Formula & Symmetry & Method & Remark & Magnetic moment [μB/atom] & experiment \\
\hline
Li2RuSi & F-43m & r2SCAN & - & 0.0 & - \\
Heusler Cu$_2$InZr & - & PBE & - & 0.0 & - \\
chalcopyrite zinc silicon nitride & - & r2SCAN+rVV10 & - & 0.0 & - \\
HINa$_2$S & R3m & HSE06+D3 & - & 0.0 & - \\
B2 SmTl & - & r2SCAN & 4f moments left out & 0.0 & - \\
CsSrCl3 & P4/mbm & r2SCAN+rVV10 & - & 0.0 & - \\
AlInPt & R$\bar{3}$m & r2SCAN & - & 0.0 & - \\
BiCaO$_3$ & R3 & r2SCAN+rVV10 & - & 0.0 & - \\
F$_3$SnTl & R3c & rev-vdW-DF2 & - & 0.0 & - \\
GaNbO$_6$Sr$_2$ & I4/m & r2SCANh & - & 0.0 & - \\
orthorhombic lanthanum tantalate & - & r2SCAN+rVV10 & - & 0.0 & - \\
lithium hydrosulfide & P4/nmm & r2SCAN+rVV10 & - & 0.0 & - \\
half-Heusler IrSnTi & - & r2SCAN & - & 0.3 & - \\
La$_2$LiPb & Fm$\bar{3}$m & PBEsol & - & 0.0 & - \\
Ca3P2 & P-3m1 & r2SCAN & - & 0.0 & - \\
NdRu2Si2 & I4/mmm & r2SCAN & 4f moments left out & 0.0 & NdRu2Si2 (phase not stated): saturation moment per atom = 0.56 μB (along c, 4.2 K, magnetization curves) \\
H$_8$TaW$_2$ & P4/mmm & r2SCAN & - & 0.0 & - \\
CsF$_4$Lu & Cmcm & r2SCAN+rVV10 & - & 0.0 & - \\
GeRhSc & P$\bar{6}$2m & r2SCAN & - & 0.0 & - \\
CdNa$_2$Sb$_2$Sr & Pmc2$_1$ & r2SCAN & - & 0.0 & - \\
LiSr2Pd2 & Immm & r2SCAN & - & 0.0 & - \\
AsIn$_3$SSe$_2$ & R3m & r2SCAN+rVV10 & - & 0.0 & - \\
CsHfNaO$_3$ & I4mm & r2SCAN & - & 0.0 & - \\
CuH$_6$LiSr$_2$ & Fm$\bar{3}$m & r2SCAN+rVV10 & - & 0.0 & - \\
1T-silicon ditelluride & - & r2SCAN+D4 & - & 0.0 & - \\
Ag$_2$Sn & Cmcm & r2SCAN & - & 0.0 & - \\
AsISe & Pnma & rev-vdW-DF2 & - & 0.0 & - \\
AlBr$_4$Cl$_4$P & F$\bar{4}$3m & r2SCAN+D4 & - & 0.0 & - \\
Sc$_2$Zn$_5$ & P4/mbm & r2SCAN+rVV10 & - & 0.0 & - \\
SrNiSn4 & Cmcm & r2SCAN & - & 0.0 & - \\
BrLa$_3$O$_4$ & Amm2 & r2SCAN & - & 0.0 & - \\
AlMgPt$_4$Si & P4/mmm & PBEsol & - & 0.0 & - \\